Simulation summary

Bi$_{2}$Sb$_{4}$SeTe$_{8}$ (C2/m); r2SCAN+D3(BJ); reciprocal of the direction-averaged inverse hole effective mass 0.117 m_e
NbMo$_{4}$, (010) film, ~9 Å thick ({110} of the parent cubic lattice), outermost Mo replaced by Re; DFT-PBEsol; DOS within ~0.2 eV of E$_{F}$ 0.865 states/eV per atom
WVS4 (Cm, #8), isolated sheet, number of layers: 2; rev-vdW-DF2; energy of cleavage 0.44 J m-2
Fe$_{3}$IrSi$_{4}$ (R3), Al$_{Si}$ (next to 6 Fe, 1 Ir and 6 Si), sublattice concentration 1/16; optB86b-vdW; DOS within ~0.4 eV of E$_{F}$ 0.773 states/eV per atom; spin polarisation near the Fermi level -3.30 %; net spin magnetic moment per cell 6.141 μB; highest spin magnetic moment among all atomic sites 0.858 μB
Ga$_{2}$Al$_{10}$SiAs$_{5}$Sb$_{6}$ (Cm), dopants far apart; MS1 (remark: doubtful: it includes the strain energy of another functional's geometry); binding energy E$_{b}$ of the defect pair (negative for attraction) 0.114 eV
SrZrSe3 (Pnma), (010) surface, 5.9 Å film; N12 (remark: doubtful: it includes the strain energy of another functional's geometry); γ$_{surf}$ 0.57 J m-2
In$_{2}$SSe$_{2}$, As$_{Se}$ (site 1 of 2) in a sheet, sublattice concentration 1/8; DFT-r2SCAN (remark: doubtful); ionization potential 5.91 eV
Cu$_{4}$In$_{3}$AlO$_{8}$ (C2/m), neutral O$_{i}$, 32-atom cell, μ$_{i}$ = μ$_{i}$(pure element); DFT-r2SCAN; energy of formation -0.78 eV
Ta$_{4}$Rh, (110) film, ~10 Å thick ({310} of the parent cubic lattice), outermost Ta replaced by Ti; DFT-PBEsol; average nearest-neighbor distance 2.666 Å; vertical height h between the lowest and highest atoms 8.518 Å; shortest interatomic distance between a substituted site and the remainder of the film 2.535 Å
YPd$_{2}$Sn, (110) film, roughly 7 Å in thickness, outermost Pd sites occupied by Au; DFT-r2SCAN; E$_{vac}$ − E$_{F}$ 3.90 eV
Sr$_{3}$Ca$_{4}$Zn (P4/mmm); r2SCAN+D3(BJ)-ATM; DOS within ~0.4 eV of E$_{F}$ 1.091 states/eV per atom
Ti2NiAl (I4/mmm), (100) surface, 6.2 Å film; DFT-r2SCAN; average nearest-neighbor distance 2.525 Å; extent of the slab's atomic coordinates along the surface normal 4.046 Å; closest atom–atom distance 2.424 Å
CrV2MoN4 (P3m1), (11-20) surface, 6.8 Å film; BEEF-vdW (remark: doubtful: it includes the strain energy of another functional's geometry); γ$_{surf}$ 2.69 J m-2
NpI$_{3}$ (neptunium(III) iodide) (Cmcm), sheet, 1-layer slab; rVV10+SOC (remark: doubtful: the cells may be in different spin or electronic states, so their differences needn't come from the stated change); largest orbital moment magnitude on any atom 3.068 μB
Ca6PdBi2 (P-62m), (10-10) surface, 14.5 Å film; DFT-r2SCAN; E$_{vac}$ − E$_{F}$ 2.84 eV
Y$_{2}$PtAl (P4/mmm), (110) facet, 5.0 Å thick layer; SG4; E$_{vac}$ − E$_{F}$ 3.37 eV